[RPBE] S diffusion along the Σ13 (431)[-111] symmetric tilt grain boundary in fcc Cu (remark: the same calculation in r2SCAN missed its lab check; may depend on the cell's width): migration barrier of the S interstitial or interstitialcy (along [-111]) = 0.84 eV, migration barrier of the S interstitial or interstitialcy (along [2-57]) = 0.96 eV